Simulation summary

We ran r2SCAN+rVV10//rev-vdW-DF2 on AlH(CH3)2 adsorbed on Al-terminated γ-TiAl(110) (remark: the same calculation in rev-vdW-DF2 missed its lab check; the slab's lower magnetic state isn't used) and found that its adsorption energy (negative if bound) is -1.81 eV and its formation energy (against Al(s), CH4(g) and H2(g)) is 0.14 eV.

We ran HSE06 ΔSCF on r2SCAN geometries on O_i in 4H-SiC (4H polytype, charge -2, atom: C with 4 Si at 1.82 to 1.95 Å and 1 O at 2.31 Å, 2.3 Å from the defect) (remark: such values missed their lab check) and found that its core-level C 1s binding-energy shift (relative to the same site in the perfect crystal) is -1.42 eV and its core-level C 1s binding-energy shift (relative to the mean over C's sites in the perfect crystal) is -1.39 eV.